Calculated properties

A 2D sheet of ZrSn2S6 was studied in PBEsol, where its ionization potential equals 6.85 eV.
Within r2SCAN, a (111) slab of β-PbF2 (10.2 Å thick film) is found to have an ionization potential of 6.78 eV.
Within PBEsol, a (110) slab of BeSnP2 (I-42d, No. 122) (9.5 Å thick film) is found to have an ionization potential of 5.24 eV.
Within PBEsol, a (11-20) slab of CuPt-ordered In2AsSb (8.9 Å thick film) is found to have an ionization potential of 4.74 eV.